| formula | symmetry | system | theory | remark | result |
|---|---|---|---|---|---|
| nickeline (NiAs) | P63/mmc | at 5 GPa | PBE | - | relative volume change -3.465 % |
| MnPt2Co9 | P-3m1, trigonal | - | PBEsol | - | formation energy from the elements 0.02 eV per atom |
| TaVO5 | Pmm2, orthorhombic | [010]–[001] shear strain: +3% | r2SCAN | - | theoretical energy gap 1.20 eV |
| β-NiZn | Pm-3m, cubic | - | MACE-MPA-0 (machine-learned potential) | without LO-TO splitting | maximum zone-center phonon frequency (no LO-TO splitting) 214 cm^-1 |